Computed values

r2SCAN+rVV10 gives cubic Ag3 Sb3 Sc2 (space group No. 229) a volume per atom of 20.8 Å³ per atom.
r2SCAN+rVV10 predicts that tetragonal Hg1 Sn1 Sr2 (space group No. 123) has a volume per atom of 31.8 Å³ per atom.
DFT-r2SCAN predicts that triclinic F1 O2 V1 (space group No. 1) has a volume per atom of 11.7 Å³ per atom.
DFT-r2SCAN gives cubic Ga1 Mo1 Sc2 (space group No. 225) a volume per atom of 18.3 Å³ per atom.